Calculated properties

Li₂DyVO₄ (lithium dysprosium vanadium oxide) [Cmmm] by r2SCAN meta-GGA -> volumetric mass density 6.06 g/cm3
MnCl₂ (manganese chloride) [Pnma] by r2SCAN+U+rVV10 -> volumetric mass density 3.08 g/cm3, E_compound − E_competing phases -520 meV atom⁻¹; vs experiment: MnCl2 (scacchite, R-3m): density = 2.9 g/cm³
SrBi₂O₆ (strontium bismuth oxide) [P3̄1m] by r2SCAN meta-GGA -> volumetric mass density 6.92 g/cm3, E_compound − E_competing phases 21 meV atom⁻¹, cohesive energy 4.09 eV atom⁻¹
CuBS₂ [C222] by r2SCAN meta-GGA -> volumetric mass density 4.09 g/cm3, E_compound − E_competing phases 26 meV atom⁻¹, cohesive energy 4.42 eV atom⁻¹
CrThOsO₆ (chromium thorium osmium oxide) [P312] by r2SCAN+U -> volumetric mass density 8.25 g/cm3, E_compound − E_competing phases 47 meV atom⁻¹
KNaBr2 [R-3m] by r2SCAN+rVV10 -> volumetric mass density 3.06 g/cm3, E_compound − E_competing phases 13 meV atom⁻¹, cohesive energy 3.13 eV atom⁻¹
Rb2LaIO6 [Fm-3m] by DFT (PBE) -> volumetric mass density 5.46 g/cm3, E_compound − E_competing phases -37 meV atom⁻¹, cohesive energy 4.21 eV atom⁻¹
UTiO₄ (uranium titanium oxide) [C2/c] by r2SCAN meta-GGA -> volumetric mass density 7.97 g/cm3, E_compound − E_competing phases 29 meV atom⁻¹, cohesive energy 7.07 eV atom⁻¹
PaP2 [P4/nmm] by r2SCAN meta-GGA -> volumetric mass density 8.29 g/cm3, E_compound − E_competing phases 6 meV atom⁻¹, cohesive energy 5.54 eV atom⁻¹, DOS(EF) 0.54 per eV per atom
CsRbO (cesium rubidium oxide) [P2₁/c] by r2SCAN+rVV10 -> volumetric mass density 4.95 g/cm3, E_compound − E_competing phases 10 meV atom⁻¹, cohesive energy 2.63 eV atom⁻¹
Cd₂Fe₂O₅ (cadmium iron oxide) [Ima2] by r2SCAN+rVV10 -> volumetric mass density 6.45 g/cm3, E_compound − E_competing phases 59 meV atom⁻¹, cohesive energy 4.46 eV atom⁻¹
SrCdSi (strontium cadmium silicide) [P6₃/mmc] by r2SCAN meta-GGA -> volumetric mass density 4.76 g/cm3, E_compound − E_competing phases -37 meV atom⁻¹, cohesive energy 2.95 eV atom⁻¹, DOS(EF) 0.07 per eV per atom
K₄Cr₃F₁₂ (potassium chromium fluoride) [P4/mmm] by DFT (PBE) -> volumetric mass density 3.19 g/cm3, E_compound − E_competing phases 39 meV atom⁻¹, cohesive energy 4.26 eV atom⁻¹, DOS(EF) 0.09 per eV per atom
TiNi₂ZnSb₂ (titanium nickel zinc antimonide) [I4̄2d] by DFT (PBE) -> volumetric mass density 7.46 g/cm3, E_compound − E_competing phases -67 meV atom⁻¹, cohesive energy 3.97 eV atom⁻¹, DOS(EF) 0.02 per eV per atom
LiNiCrF₆ (lithium nickel chromium fluoride) [P4₂nm] by r2SCAN+U -> volumetric mass density 4.00 g/cm3, E_compound − E_competing phases -18 meV atom⁻¹
KBiTi₂O₆ (potassium bismuth titanium oxide) [Imm2] by r2SCAN meta-GGA -> volumetric mass density 5.25 g/cm3, cohesive energy 5.37 eV atom⁻¹; vs experiment: K0.5Bi0.5TiO3 (alloy, tetragonal, P4mm): density = 5.77 g/cm³ (ceramic, 298 K, X-ray density, powder XRD Rietveld)
21R-SiC [R3m] by DFT (PBE) -> volumetric mass density 3.17 g/cm3, E_compound − E_competing phases 3 meV atom⁻¹, cohesive energy 6.41 eV atom⁻¹; vs experiment: SiC (phase not stated): cohesive energy = 1230 kJ/mol; SiC (α (6H), P63mc): density = 3.2 g/cm³
intermetallic La₂Cd₉Bi₉ [Cm] by r2SCAN meta-GGA -> volumetric mass density 7.79 g/cm3, E_compound − E_competing phases 82 meV atom⁻¹, cohesive energy 2.09 eV atom⁻¹, DOS(EF) 0.42 per eV per atom
KLiTe (potassium lithium telluride) [P6₃/mmc] by r2SCAN meta-GGA -> volumetric mass density 3.08 g/cm3, E_compound − E_competing phases 40 meV atom⁻¹, cohesive energy 2.79 eV atom⁻¹
LaIr2Ge2 [P4/nmm] by r2SCAN meta-GGA -> volumetric mass density 11.87 g/cm3, E_compound − E_competing phases -66 meV atom⁻¹, cohesive energy 6.06 eV atom⁻¹, DOS(EF) 0.52 per eV per atom
K₄Ru₂H₇P₄O₁₈ [P2₁/c] by r2SCAN+rVV10 -> volumetric mass density 3.08 g/cm3, E_compound − E_competing phases 15 meV atom⁻¹, cohesive energy 4.72 eV atom⁻¹
Au₂O(SO₄) [Cmme] by r2SCAN+rVV10 -> volumetric mass density 7.43 g/cm3, E_compound − E_competing phases 226 meV atom⁻¹, cohesive energy 3.64 eV atom⁻¹
NbMoNi6 [Pmm2] by r2SCAN meta-GGA -> volumetric mass density 9.53 g/cm3, E_compound − E_competing phases -3 meV atom⁻¹, cohesive energy 5.17 eV atom⁻¹, DOS(EF) 0.67 per eV per atom
ordered Ba₀.₅Ca₀.₅Mg₂P₂ [P3̄m1] by r2SCAN meta-GGA -> volumetric mass density 2.84 g/cm3, E_compound − E_competing phases 5 meV atom⁻¹, cohesive energy 3.58 eV atom⁻¹